[HSE06] 4H-carborundum (P6_3mc), oxygen at an interstitial site, 4H polytype, charge +1, spin 1/2, about Cs symmetry, nucleus: C with 4 Si at 1.87 to 1.90 Å, 3.01 Å from the atom with the most spin, mean of 2 alike: smallest-magnitude principal value of the ¹³C hyperfine tensor = 12.7 MHz, principal ¹³C hyperfine coupling constant of intermediate magnitude = 13.0 MHz, largest-magnitude principal value of the ¹³C hyperfine tensor = 21.0 MHz, core contribution to A_iso(¹³C) = -2.32 MHz